NbNiP2(1 0 1) surface (Pnma), NiP-terminated, with Ni beneath / r²SCAN / outer atoms move out from slab middle (Ni) -0.28 Å / outer atoms move out from slab middle (P) 0.16 Å
MgMn(CO3)2(10-14) surface (R-3), O-terminated, with O and MgMnC2O2 beneath / r2SCAN+U / outer atoms move out from slab middle (O) -0.06 Å
ZrTi (Amm2), (010) surface, ending in Zr over Zr and 2 Ti / r²SCAN / outer atoms move out from slab middle (Zr) -0.02 Å
Na2Zn2O3(1 0 -2) surface (P2_1/c), Na-terminated, with Zn beneath / r²SCAN / outer atoms move out from slab middle (Na) -0.03 Å
GeF3(2 1 0) surface (Fm-3m), F-terminated, with F and Ge2F2 beneath / r²SCAN / outer atoms move out from slab middle (F) -1.25 Å
CaLa5Te6(1 0 -1) surface (C2/m), CaLa5Te6-terminated, with CaLa5Te6 beneath / r2SCAN+rVV10 / outer atoms move out from slab middle (Ca) -0.15 Å / outer atoms move out from slab middle (La) -0.24 Å
KAlH4P4O14(0 1 0) surface (P-1), terminated by half a layer of KH2, with O beneath / r2SCAN+rVV10 / outer atoms move out from slab middle (K) -0.45 Å
Ag2FeF6 (C2/m), (110) surface, ending in Ag over 2 F / r²SCAN / outer atoms move out from slab middle (Ag) -0.15 Å
La3AgSiS7(10-10) surface (P6_3), S-terminated, with S and La beneath / r²SCAN / outer atoms move out from slab middle (S) -0.05 Å
Ho2Cu(SO4)2(TeO3)2(0 1 1) surface (P-1), terminated by half a layer of O, with half a layer of S2O2, O, half a layer of O and Ho beneath / r²SCAN / outer atoms move out from slab middle (O) -0.07 Å
Ge2AsS2 (C2/m), (401) surface, ending in S over Ge / r2SCAN+rVV10 / outer atoms move out from slab middle (S) -0.71 Å
CsCu2Br3 (Cmcm), (110) surface, ending in Br over Cs / r2SCAN+rVV10 / outer atoms move out from slab middle (Br) -0.04 Å
scheelite-type KReO4(1 0 1) surface, K-terminated, with O beneath / r²SCAN / outer atoms move out from slab middle (K) -0.22 Å
B2 VRu(1 0 0) surface, terminated by half a layer of Ru, with V beneath / r²SCAN / outer atoms move out from slab middle (Ru) -0.30 Å
Sc2Zn3(0 1 0) surface (Cmcm), Sc-terminated, with Zn beneath / r²SCAN / outer atoms move out from slab middle (Sc) -0.12 Å
spurrite (Ca5Si2O8(CO3)), (1 0 -1) facet, terminated by 2 Ca, with CaO2 beneath / r²SCAN / outer atoms move out from slab middle (Ca) -0.17 Å